First-principles data

| Compound | Space group | Case | Theory | Remark | Result |
|---|---|---|---|---|---|
| bond-breaking step SiH<sub>4</sub>* → SiH<sub>3</sub>* + H* on fluorine-precovered molybdenum (110), 10.7 F nm⁻² | - | lateral cell area: 1.12 nm² | RPBE//rev-vdW-DF2 | the layer rearranges into a higher form than its reference, and a lower one may exist; an adsorbed state may be short-lived; the layer has a lower arrangement that the search missed; the top lies below the separated reactants or products | reverse E<sub>a</sub> relative to isolated adsorbed products 1.14 eV |
| tetragonal polymorph of HfO<sub>2</sub> (P42/nmc) with titanium replacing 6.25% of the host cations | - | relaxed lattice parameters and positions (zero stress), one Hf<sub>30</sub>Ti<sub>2</sub>O<sub>64</sub> SQS, no configurational averaging | HSE | not checked against measurements; the tetragonal cell is distorted, and is tetragonal only on average | calculated energy gap (counting any defect levels) 5.2 eV |
| O vacancy near the interface of m-HfO<sub>2</sub>(001) on a-SiO<sub>2</sub> | - | 0.5 Å into the monoclinic HfO2 from interface 2, total charge +1, reaction: H in the O vacancy → the vacancy + H on a nearby anion | HISS | one path at one site in one model; not checked against measurements | barrier for the forward reaction 2.71 eV; barrier height for the reverse reaction 0.53 eV; energy change of the reaction (products minus reactants) 2.19 eV |
| single Cu adatom on clean RuO<sub>2</sub>(110) | - | unreacted adsorbed state | GGA-PBEsol | the same calculation in r2SCAN+rVV10 missed its lab check; the slab's magnetism may be an artefact | −E<sub>ads</sub>, relative to the free atom (positive for stable adsorption) 2.47 eV |
| the gas-phase dissociative ionization e⁻ + Ir(MeCp)(C4H6) → Ir(C4H6)⁺ + MeCp + 2 e⁻ | - | ligand: butadiene | ωB97M-V//ωB97X-D3(BJ) | not checked against measurements | 0 K thermochemical limit for the reaction 11.74 eV |
| InGaZnO<sub>4</sub> (amorphous) | - | Ga atom (bonded to 4 O; 2.87 Å from the defect) at an O vacancy holding one H (charge -1; as H on metal; the missing O was bonded to 2 In and 1 Zn; nearest metals In at 2.0 Å, In at 2.1 Å, Zn at 2.4 Å, Ga at 2.8 Å and Ga at 2.9 Å) | LAK on r2SCAN geometries | such values missed their lab check; a learned potential made the glass; metals trap two of the electrons, and in HSE06 such forms are almost never as stable as charge +1; the sign means little, as η is near 1 | C_Q (e²qQ/h) of ⁷¹Ga -8.8 MHz |
| gas-phase dissociative ionization e⁻ + SiMeBr2 → SiBr2⁺ + CH3 + 2 e⁻ | - | - | PBE0-D3(BJ)//ωB97X-D3(BJ) | not checked against measurements | 0 K thermochemical limit for the reaction 11.28 eV |
| isolated neutral He–O atom pair | - | classical trajectories on the repulsive branch of the lowest potential curve found, at the stated c.m. energy | scalar-relativistic CCSD(T) | not checked against measurements | momentum transfer cross-section σ<sub>mt</sub> at a collision energy of 100 eV 0.546 Å²; momentum transfer cross-section σ<sub>mt</sub> at a collision energy of 300 eV 0.258 Å²; momentum transfer cross-section σ<sub>mt</sub> at a collision energy of 1000 eV 0.0832 Å²; momentum transfer cross-section σ<sub>mt</sub> at a collision energy of 3000 eV 0.0214 Å² |
| yttrium palladium silicide (YPd<sub>2</sub>Si) | Pnma | r²SCAN geometry, cell setting with c < b < a | HSE | - | ballistic-limit conductance per cross-sectional area, current crossing the (111) plane 0.230 ×10¹⁵ S/m² |
| formation of 2 H* from surface-bound H<sub>2</sub> on the (111) facet of Rh with an adlayer of 1.3 acetylacetonate ligands per nm² | - | 1.57 nm² cell, acac: acetylacetonate | RPBE//rev-vdW-DF2 | the clean surface's cell may differ in width | coverage-induced shift of the transition-state energy from its clean-surface value, both relative to the gas phase 0.05 eV |
| diamond cubic Si | - | Zn<sub>Si</sub>–Ge<sub>Si</sub> center, charge -1, spin 1/2, about Cs symmetry, nucleus: Ge with 3 Si at 2.38 to 2.39 Å and 1 Zn at 2.55 Å, part of the defect and with the most spin | HSE | sensitive to the k-mesh; the isotropic part lacks core polarization | ⁷³Ge hyperfine principal value A<sub>1</sub> (ordered by increasing magnitude) -37.5 MHz; germanium-73 hyperfine tensor eigenvalue with the middle absolute value -37.6 MHz; principal component of A(⁷³Ge) with the largest absolute value -92.7 MHz |
| hydroxyl-terminated α-Al<sub>2</sub>O<sub>3</sub>(0001), 15.3 bridging OH per nm² | - | reaction O-H* + O-Hf(OH)3* → (O)2Hf(OH)2* + H2O (condensation; following O-H* + HfCl4 → O-HfCl3* + HCl and then O-HfCl3* + H2O → O-HfCl2(OH)* + HCl and then O-HfCl2(OH)* + H2O → O-HfCl(OH)2* + HCl and then O-HfCl(OH)2* + H2O → O-Hf(OH)3* + HCl; the grafted Hf is bonded to one O and two OH of the surface), lateral cell area of 1.37 nm² | rev-vdW-DF2//r2SCAN+rVV10 | not checked against measurements | reaction energy with products at infinite separation 1.56 eV; reaction energy to the separated products at the best site found 1.38 eV; E<sub>rxn</sub>, adsorbed final state, no desorption 0.26 eV; desorption energy E<sub>des</sub> (gaseous product) 1.30 eV |